When Zr3NbC2N2 in #187 is calculated with PET-OMat-S (machine-learned potential), the C44 is 113.5 GPa, the Poisson's ratio from the Hill-averaged bulk and shear moduli is 0.255, the longitudinal acoustic velocity (polycrystalline average) is 7.628 km/s, the vt (polycrystal) is 4.375 km/s and the Debye temperature derived from elastic moduli is 629.1 K.
We ran PET-OMat-S (machine-learned potential) on IrPd2Zn5 in #139 and found that its C44 is 70.33 GPa, its Poisson's ratio from the Hill-averaged bulk and shear moduli is 0.343, its longitudinal acoustic velocity (polycrystalline average) is 4.408 km/s, its vt (polycrystal) is 2.154 km/s and its Debye temperature derived from elastic moduli is 296.4 K.
When RbKCl2 in #225 is calculated with DFT (PBEsol), the C44 is 7.41 GPa, the Poisson's ratio from the Hill-averaged bulk and shear moduli is 0.279, the longitudinal acoustic velocity (polycrystalline average) is 3.540 km/s, the vt (polycrystal) is 1.959 km/s and the Debye temperature derived from elastic moduli is 214.9 K. Measurements on K0.5Rb0.5Cl (alloy, rock salt, Fm-3m) find a Poisson's ratio of 0.288 (300 K, Hill average from single-crystal constants, resonance), a longitudinal speed of sound of 3.393 km/s (300 K, Hill average from single-crystal constants, resonance), a transverse speed of sound of 1.851 km/s (300 K, Hill average from single-crystal constants, resonance) and a Debye temperature of 191 K (300 K, from elastic constants, Hill average from single-crystal constants, resonance).
We ran PET-MAD-S 1.6 (machine-learned potential) on Li2SrAg2P2 in R-3m and found that its C44 is 25.91 GPa, its Poisson's ratio from the Hill-averaged bulk and shear moduli is 0.243, its longitudinal acoustic velocity (polycrystalline average) is 4.587 km/s, its vt (polycrystal) is 2.673 km/s and its Debye temperature derived from elastic moduli is 333.6 K.
When YPdNiIn in #216 is calculated with DFT (PBEsol), the C44 is 41.53 GPa, the Poisson's ratio from the Hill-averaged bulk and shear moduli is 0.360, the longitudinal acoustic velocity (polycrystalline average) is 4.377 km/s, the vt (polycrystal) is 2.050 km/s and the Debye temperature derived from elastic moduli is 263.7 K.
We ran MACE-MPA-0 (machine-learned potential) on V4Rh4Co in #139 and found that its C44 is 110.1 GPa and its Poisson's ratio from the Hill-averaged bulk and shear moduli is 0.348.
When ScHI2 in R3m is calculated with rVV10, the C44 is 7.54 GPa and the Poisson's ratio from the Hill-averaged bulk and shear moduli is 0.283.
We ran MACE-MPA-0 (machine-learned potential) on YZrBi in P4/nmm and found that its C44 is 37.03 GPa and its Poisson's ratio from the Hill-averaged bulk and shear moduli is 0.327.
When Ag8In in #139 is calculated with SevenNet-0 (machine-learned potential), the C44 is 17.23 GPa, the Poisson's ratio from the Hill-averaged bulk and shear moduli is 0.424, the longitudinal acoustic velocity (polycrystalline average) is 3.292 km/s, the vt (polycrystal) is 1.197 km/s and the Debye temperature derived from elastic moduli is 153.1 K.
When NbRuC in #129 is calculated with PET-OMat-S (machine-learned potential), the C44 is 102.1 GPa, the Poisson's ratio from the Hill-averaged bulk and shear moduli is 0.302, the longitudinal acoustic velocity (polycrystalline average) is 6.960 km/s, the vt (polycrystal) is 3.705 km/s and the Debye temperature derived from elastic moduli is 530.9 K.
We ran PET-OMat-S (machine-learned potential) on La6IrSn2 in #189 and found that its C44 is 20.25 GPa, its Poisson's ratio from the Hill-averaged bulk and shear moduli is 0.367, its longitudinal acoustic velocity (polycrystalline average) is 2.995 km/s, its vt (polycrystal) is 1.372 km/s and its Debye temperature derived from elastic moduli is 145.7 K.
When Al2BP2As in #119 is calculated with PET-MAD-S 1.6+D3(BJ) (machine-learned potential), the C44 is 72.66 GPa, the Poisson's ratio from the Hill-averaged bulk and shear moduli is 0.242, the hardness (Vickers, empirical estimate) is 9.104 GPa, the longitudinal acoustic velocity (polycrystalline average) is 7.530 km/s, the vt (polycrystal) is 4.391 km/s and the Debye temperature derived from elastic moduli is 554.9 K.